{"compound": "silver chromium hafnium sulfide (AgCrHfS4)", "space_group": "Cm, No. 8", "method": "DFT-r2SCAN", "avg. Bader charge (Ag) [e]": 0.54, "avg. Bader charge (Cr) [e]": 1.40, "avg. Bader charge (Hf) [e]": 2.24, "avg. Bader charge (S) [e]": -1.04}